Compound  Symmetry  Theory  Remark  Formation energy [eV per atom]  lab value
trigonal ordered LiCNTe<sub>0.5</sub>Se<sub>0.5</sub>  P3m1  LAK  doubtful: it includes the strain energy of another functional's geometry  -0.26  -
orthorhombic SnTeSe  Pmn2<sub>1</sub>  PET-OMat-S (machine-learned potential)  doubtful: it relaxed to a cell whose proportions differ from the given one's by over 8%  -0.17  -
hexagonal InHf<sub>4</sub>C<sub>2</sub>Sb  P-6m2  r2SCAN  -  -0.86  -
Sr3Zn3SeTeS4  C2  PET-MAD-S 1.6 (machine-learned potential)  -  -1.48  -
tetragonal Mn<sub>2</sub>Lu<sub>2</sub>O<sub>3</sub>Se<sub>2</sub>  I4/mmm  PBEsol  not the ground state  -2.00  -
tetragonal IrV<sub>7</sub>  I4/mmm  r²SCAN+rVV10  -  -0.31  -
cubic InTe<sub>2</sub>  Pa-3  HSE06+D3(BJ)  -  -0.12  -
orthorhombic GaCr<sub>2</sub>VB<sub>4</sub>  Pmmm  r2SCAN  -  -0.44  -
cubic ordered Co<sub>2</sub>FeSn<sub>0.25</sub>Si<sub>0.75</sub>  Pm-3m  SevenNet-0 (machine-learned potential)  -  -0.32  -
orthorhombic Ni<sub>2</sub>AgCr  F222  MACE-MPA-0 (machine-learned potential)  -  0.30  -
tetragonal ZnAlAg<sub>2</sub>Pd<sub>4</sub>  P4/mmm  HSE06  -  -0.63  -
hexagonal Ni<sub>2</sub>Si  -  SevenNet-0 (machine-learned potential)  -  -0.51  Ni2Si (orthorhombic, Pnma): formation enthalpy -34.1 kcal/mol (298 K)
tetragonal CuRh<sub>2</sub>Hf  P4/mmm  LDA  -  -0.67  -
orthorhombic Sn<sub>2</sub>CdPbSe<sub>4</sub>  Cmme  PBEsol  -  -0.46  -
orthorhombic HfSe  Cmcm  PBEsol  -  -1.20  -
orthorhombic Al<sub>3</sub>Ga<sub>4</sub>P<sub>3</sub>As<sub>4</sub>  Imm2  revTPSS  doubtful: it includes the strain energy of another functional's geometry  -0.40  -
rhombohedral NiPdMn<sub>2</sub>Sb<sub>2</sub>  R3m  LDA  doubtful: it includes the strain energy of another functional's geometry  -0.05  -
monoclinic ordered Sc<sub>2</sub>S<sub>1.5</sub>Te<sub>1.5</sub>  Cm  LDA  doubtful: it includes the strain energy of another functional's geometry  -1.61  -
tetragonal LaNaK<sub>2</sub>F<sub>6</sub>  I4/m  HSE06  doubtful: it includes the strain energy of another functional's geometry  -3.40  -
Ru6Rh6CuNi3  Fmm2  PBEsol  -  0.09  -
hexagonal Ni<sub>2</sub>CoPdGe<sub>2</sub>  P-6m2  r2SCAN  -  -0.08  -
monoclinic Au<sub>3</sub>AgSb  C2/c  r2SCAN  -  0.06  -
tetragonal ordered Ta<sub>0.5</sub>Nb<sub>0.5</sub>Co<sub>2</sub>Mo  P-4m2  RPA@r²SCAN  -  0.18  -
orthorhombic Sr<sub>3</sub>GeH<sub>2</sub>  Cmcm  HSE06  -  -0.54  -